## AuSnSb (P3m1, No. 156)
DFT-HSE06 results
remark: doubtful: it includes the strain energy of another functional's geometry
energy relative to the P-43m phase: -54.80 meV per atom